Within LDA on rescaled PBEsol geometries, the (3 2 -1)-oriented surface of AlNi [Pm-3m, no. 221] (unreconstructed, vicinal to (110)) (remark: not checked against measurements) is found to have a WF of 4.8 eV.

clean Ir(111) was studied in PBEsol on r2SCAN+rVV10 geometries, where its WF equals 5.6 eV.

Within r2SCAN+rVV10, O-modified Cu(100) (adatom coverage 0.25 ML) (remark: the added element's arrangement is assumed) is found to have a WF of 5.1 eV.

Within RPBE//rev-vdW-DF2, the (201) face of AlCu [C2/m, no. 12] (outer planes as cut: Cu2/Cu/AlCu/Al at depths of 0.0/0.1/0.7/0.8 Å, axes: 12.1 × 4.1 × 6.9 Å) (remark: not checked against measurements) is found to have a WF of 4.4 eV.

The (110) face of CoSi2 [Fm-3m, no. 225] was studied in rev-vdW-DF2 (remark: not checked against measurements), where its WF equals 5.1 eV. Experimentally, CoSi2 (Fm-3m) has a work function of 4.55 eV (polycrystal).

The (112) face of Al2Cu [I4/mcm, no. 140] (outer planes as cut: Al2Cu2/Al/Al/Al2Cu2 at depths of 0.0/0.7/1.4/2.1 Å, axes: 6.0 × 6.0 × 4.9 Å) was studied in rev-vdW-DF2 (remark: not checked against measurements), where its WF equals 4.7 eV.

Within optB88-vdW//rev-vdW-DF2, the (201) surface of TiSi [Pnma] (outer planes as cut: Ti/Ti/TiSi/Si at depths of 0.0/0.1/0.7/1.3 Å, axes: 6.5 × 3.6 × 5.0 Å) (remark: not checked against measurements) is found to have a WF of 3.7 eV.

bare tetragonal W2N(001), of the β-Mo2N type was studied in PBEsol on r2SCAN+rVV10 geometries (remark: the surface is metastable, as it has a lower form), where its WF equals 4.0 eV.

Within r2SCAN on r2SCAN+rVV10 geometries, TiN(111), with a full layer of NH in the places of the next N (remark: an idealized termination) is found to have a WF of 2.4 eV.

The (2 2 -1) surface of MoSi2 (C11b structure, unreconstructed, vicinal to (110), lowest-energy edge termination in PBEsol at midway chemical potentials, whose least coordinated atom is Si with 5 neighbours, with 1 more Si atom per period than the crystal and its terraces would have) was studied in RPBE on rescaled PBEsol geometries (remark: not checked against measurements), where its WF equals 4.1 eV.

The (011) surface of Rh2Si [Pnma] (outer planes as cut: Si2/Si2/Rh2/Rh2 at depths of 0.0/1.0/1.1/2.1 Å, axes: 5.5 × 3.9 × 7.4 Å) was studied in r2SCAN+rVV10//rev-vdW-DF2 (remark: not checked against measurements), where its WF equals 4.9 eV.

Within optB88-vdW//rev-vdW-DF2, the (110) face of Si2Ti [Fddd, no. 70] (outer planes as cut: Si2/Si2/Ti2/Si2 at depths of 0.0/0.7/1.4/2.1 Å, axes: 4.8 × 8.3 × 8.5 Å) (remark: not checked against measurements) is found to have a WF of 4.5 eV. As measured, Si2Ti (Fddd) has a work function of 3.95 eV.

Within optB88-vdW//rev-vdW-DF2, the (011) face of HfSi [Pnma, no. 62] (outer planes as cut: Hf2/Si2/Si2/Hf2 at depths of 0.0/0.8/1.5/2.3 Å, axes: 6.9 × 3.8 × 5.2 Å) (remark: not checked against measurements) is found to have a WF of 3.6 eV.

Within optB88-vdW//rev-vdW-DF2, the (201) face of NiSi [Pnma, no. 62] (outer planes as cut: Si/Ni/Ni/Si at depths of 0.0/0.1/0.9/1.0 Å, axes: 5.2 × 3.4 × 5.6 Å) (remark: not checked against measurements) is found to have a WF of 5.1 eV. Measurements on NiSi (Pnma) find a work function of 4.82 eV.

Within PBEsol, Ru(0001) with a 1 ML pseudomorphic Al cap (remark: the added element's arrangement is assumed) is found to have a WF of 4.4 eV.

Within PBEsol, the (553) surface of Rh [Fm-3m] (unreconstructed, vicinal to (111)) (remark: not checked against measurements) is found to have a WF of 5.0 eV. In the lab, Rh (Fm-3m) shows a work function of 4.98 eV (thermionic emission).

Within r2SCAN+rVV10, Mo(110) with W in a quarter of its top layer (remark: the added element's arrangement is assumed) is found to have a WF of 4.8 eV.

The (10-11) surface of TaSi2 [P6422] (outer planes as cut: TaSi/Si/Si/Si at depths of 0.0/0.5/1.1/1.2 Å) was studied in RPBE//rev-vdW-DF2 (remark: not checked against measurements), where its WF equals 3.9 eV. Experimentally, TaSi2 (P6222) has a work function of 4.71 eV (298 K).

Within optB88-vdW//rev-vdW-DF2, the (103) surface of Al3Ti [I4/mmm] (outer planes as cut: Al/Al/Ti/Al at depths of 0.0/0.6/1.1/1.7 Å, axes: 3.8 × 3.8 × 8.6 Å) (remark: not checked against measurements) is found to have a WF of 4.5 eV.

Within PBEsol, cleavage through a sheet of Fe on Co sites in the (0001) plane of Co [P63/mmc] (4.78 Fe per nm² or 1 per 4 primitive cells of the plane, neutral cell, cut between atomic planes 1.98 Å apart, with Fe on the relaxed surface after cleaving) is found to have a WF (of the face with Fe) of 5.2 eV.

The (132) surface of NiSi2 (fluorite structure, unreconstructed, terrace ending in a whole Si-Ni-Si layer, vicinal to (111), second lowest-energy edge termination in PBEsol at midway chemical potentials, whose least coordinated atom is Si with 5 neighbours, with 1 more Si atom per period than the crystal and its terraces would have) was studied in RPBE on rescaled PBEsol geometries (remark: not checked against measurements), where its WF equals 4.7 eV.

Within RPBE on rescaled PBEsol geometries, the (5 4 -1)-oriented surface of AlRu [Pm-3m, no. 221] (unreconstructed, vicinal to (110)) (remark: not checked against measurements) is found to have a WF of 4.5 eV.

The (011) surface of PtSi [Pnma] (outer planes as cut: Si2/Pt2/Pt2/Si2 at depths of 0.0/0.9/1.2/2.1 Å, axes: 5.7 × 3.6 × 6.0 Å) was studied in r2SCAN+rVV10//rev-vdW-DF2 (remark: not checked against measurements), where its WF equals 5.1 eV. In the lab, PtSi (Pnma) shows a work function of 4.97 eV.

Ta(110) with a 1 ML pseudomorphic Ti cap was studied in RPBE (remark: the added element's arrangement is assumed), where its WF equals 3.8 eV.

Within r2SCAN+rVV10, Ag(111) under 1.5% of biaxial compression is found to have a WF of 4.5 eV.

The (110) face of Mo5Si3 [I4/mcm, no. 140] (outer planes as cut: Mo2/Si/Mo2/Si2 at depths of 0.0/0.9/1.0/2.1 Å, axes: 9.7 × 9.7 × 4.9 Å) was studied in rev-vdW-DF2 (remark: not checked against measurements), where its WF equals 4.6 eV.

The (201) surface of CoSi [P213] (outer planes as cut: Si/Si/Co/Co at depths of 0.0/0.3/0.4/0.6 Å) was studied in r2SCAN+rVV10//rev-vdW-DF2 (remark: not checked against measurements), where its WF equals 4.7 eV. As measured, CoSi (P213) has a work function of 4.87 eV (polycrystal).

Within RPBE on rescaled PBEsol geometries, the (112) face of Al3Sc (L12 structure, unreconstructed, vicinal to (111), lowest-energy edge termination in PBEsol at midway chemical potentials, whose least coordinated atom is Sc with 7 neighbours, with 0.33 more Sc atoms per period than the crystal and its terraces would have) (remark: not checked against measurements) is found to have a WF of 3.7 eV.

Within RPBE//rev-vdW-DF2, the (101) surface of NbAl3 [I4/mmm] (outer planes as cut: Al/Al/Nb/Al at depths of 0.0/0.9/1.8/2.6 Å, axes: 3.8 × 3.8 × 8.6 Å) (remark: not checked against measurements) is found to have a WF of 3.8 eV.

Within r2SCAN+rVV10//rev-vdW-DF2, the (011) face of RhSi [Pnma, no. 62] (outer planes as cut: Rh2/Rh2/Si2/Si2 at depths of 0.0/0.3/1.0/2.1 Å, axes: 5.6 × 3.1 × 6.4 Å) (remark: not checked against measurements) is found to have a WF of 4.7 eV.

The (111) face of Ni2Si [Pnma, no. 62] (outer planes as cut: Ni2/Si/Si/Ni at depths of 0.0/0.2/0.4/1.0 Å, axes: 5.0 × 3.7 × 7.0 Å) was studied in rev-vdW-DF2 (remark: not checked against measurements), where its WF equals 4.8 eV. In the lab, Ni2Si (Pnma) shows a work function of 4.79 eV (polycrystal).

The (10-12) face of Al3Ni2 [P-3m1, no. 164] (outer planes as cut: AlNi/Al/AlNi/AlNi at depths of 0.0/0.7/1.5/2.0 Å, axes: 4.0 × 4.0 × 4.9 Å) was studied in r2SCAN+rVV10//rev-vdW-DF2 (remark: not checked against measurements), where its WF equals 3.6 eV.